Computed values

We ran r2SCAN molecular dynamics on a recoiling Al atom in aluminium arsenide in No. 216 (144-atom simulation box at 0 K, individual trajectory at recoil energy 9.95 eV, 4 bonded As neighbours, impulse along [0.34 0.92 -1] at 49° to the direction towards one of them, Al atom 3.9 Å forward along the recoil axis and 1.0 Å off it) and found that its displacement of the primary knock-on atom from its lattice site at 3.99 fs is 0.33 angstrom, its displacement of the primary knock-on atom from its lattice site at 5.35 fs is 0.45 angstrom, its displacement of the primary knock-on atom from its lattice site at 8.16 fs is 0.67 angstrom, its displacement of the primary knock-on atom from its lattice site at 11.12 fs is 0.89 angstrom, its displacement of the primary knock-on atom from its lattice site at 15.85 fs is 1.22 angstrom and its displacement of the primary knock-on atom from its lattice site at 24.27 fs is 1.75 angstrom.

When a recoiling S atom in tungsten(IV) sulfide (2H form, one trajectory with 24.8 eV transferred to an atom bound to 3 tungsten atoms, supercell of 150 atoms at 0 K on the r2SCAN+rVV10 lattice, initial momentum approx. 3° off [10-10] and 65° off the direction toward a bonded neighbour, its line passing 1.4 Å from the W site 3.7 Å further on) is calculated with r2SCAN molecular dynamics (remark: may be off, as a trajectory didn't conserve energy well), the displacement of the primary knock-on atom from its lattice site at 442.53 fs is 5.59 angstrom, the displacement of the primary knock-on atom from its lattice site at 664.55 fs is 5.75 angstrom and the displacement of the primary knock-on atom from its lattice site at 994.27 fs is 5.91 angstrom.

We ran r2SCAN molecular dynamics on a recoiling O atom in hafnium(IV) oxide (baddeleyite-type monoclinic cell, a < b < c, β = 99°, recoil atom bonded to 4 Hf, 192-atom supercell at 0 K, PKA direction [1 0.58 -0.25], 31° off the direction to a bonded neighbour, impact parameter 1.0 Å to the O atom 2.8 Å ahead, single trajectory, PKA energy 35.7 eV) and found that its displacement of the primary knock-on atom from its lattice site at 2.71 fs is 0.56 angstrom, its displacement of the primary knock-on atom from its lattice site at 3.8 fs is 0.77 angstrom, its displacement of the primary knock-on atom from its lattice site at 5.49 fs is 1.08 angstrom, its displacement of the primary knock-on atom from its lattice site at 8.7 fs is 1.53 angstrom, its displacement of the primary knock-on atom from its lattice site at 12.39 fs is 1.96 angstrom and its displacement of the primary knock-on atom from its lattice site at 18.52 fs is 2.60 angstrom.

We ran r2SCAN molecular dynamics on a recoiling Si atom in SiO2 (α-quartz structure, bonded to 4 O, 180-atom cell at 0 K, kicked along [-0.41 0.18 0.24 -1], 51° from pointing at a bonded neighbour, on a line that passes 1.2 Å from the O atom 1.1 Å ahead, one trajectory after a recoil of 32.6 eV) and found that its displacement of the primary knock-on atom from its lattice site at 3.76 fs is 0.55 angstrom, its displacement of the primary knock-on atom from its lattice site at 5.31 fs is 0.75 angstrom, its displacement of the primary knock-on atom from its lattice site at 7.77 fs is 1.06 angstrom, its displacement of the primary knock-on atom from its lattice site at 11.35 fs is 1.48 angstrom, its displacement of the primary knock-on atom from its lattice site at 16.16 fs is 1.99 angstrom and its displacement of the primary knock-on atom from its lattice site at 25.31 fs is 2.74 angstrom.

When a recoiling Si atom in SiC in P63mc (4H polytype, on one of the polytype's inequivalent sites, bonded to 4 C, 192-atom cell at 0 K, kicked along [1 -0.61 -0.39 0.7], 33° from pointing at a bonded neighbour, on a line that passes 0.7 Å from the Si atom 3.0 Å ahead, one trajectory after a recoil of 81 eV) is calculated with r2SCAN molecular dynamics, the displacement of the primary knock-on atom from its lattice site at 415.01 fs is 0.11 angstrom.

We ran r2SCAN molecular dynamics on a recoiling B atom in BN (hexagonal BN structure, bonded to 3 N, 192-atom cell at 0 K, at r2SCAN+rVV10's lattice, kicked about 3° off [10-10], 59° from pointing at a bonded neighbour, on a line that passes 0.1 Å from the N atom 2.9 Å ahead, one trajectory after a recoil of 67.5 eV) and found that its displacement of the primary knock-on atom from its lattice site at 23.33 fs is 1.96 angstrom, its displacement of the primary knock-on atom from its lattice site at 35.21 fs is 1.40 angstrom, its displacement of the primary knock-on atom from its lattice site at 50.65 fs is 0.19 angstrom, its displacement of the primary knock-on atom from its lattice site at 77.15 fs is 0.23 angstrom, its displacement of the primary knock-on atom from its lattice site at 115.13 fs is 0.41 angstrom and its displacement of the primary knock-on atom from its lattice site at 171.07 fs is 0.30 angstrom.

When a recoiling As atom in InGaAs2 (CuAu-ordered zinc blende structure, bonded to 2 Ga and 2 In, 144-atom cell at 0 K, kicked about 3° off [1-1-1], 66° from pointing at a bonded neighbour, on a line that passes 2.3 Å from the As atom 3.7 Å ahead, one trajectory after a recoil of 10.9 eV) is calculated with r2SCAN molecular dynamics, the displacement of the primary knock-on atom from its lattice site at 7.28 fs is 0.38 angstrom, the displacement of the primary knock-on atom from its lattice site at 9.45 fs is 0.49 angstrom, the displacement of the primary knock-on atom from its lattice site at 13.89 fs is 0.72 angstrom, the displacement of the primary knock-on atom from its lattice site at 18.46 fs is 0.94 angstrom, the displacement of the primary knock-on atom from its lattice site at 27.96 fs is 1.39 angstrom and the displacement of the primary knock-on atom from its lattice site at 40.54 fs is 1.95 angstrom.

We ran r2SCAN molecular dynamics on a recoiling O atom in indium gallium zinc oxide (layered Ga/Zn-ordered structure (b < a < c), PKA bonded to 1 Ga and 3 In, 182-atom supercell at 0 K, recoil along [1 -0.25 -0.31], 65° from aiming at a bonded neighbour, passing 0.7 Å from the O atom 4.5 Å ahead, one trajectory after a 13.1 eV recoil) (remark: may be off, as a trajectory didn't conserve energy well) and found that its displacement of the primary knock-on atom from its lattice site at 2.68 fs is 0.34 angstrom, its displacement of the primary knock-on atom from its lattice site at 4.48 fs is 0.55 angstrom, its displacement of the primary knock-on atom from its lattice site at 6.29 fs is 0.77 angstrom, its displacement of the primary knock-on atom from its lattice site at 8.14 fs is 0.98 angstrom, its displacement of the primary knock-on atom from its lattice site at 13.02 fs is 1.51 angstrom and its displacement of the primary knock-on atom from its lattice site at 18.48 fs is 2.00 angstrom.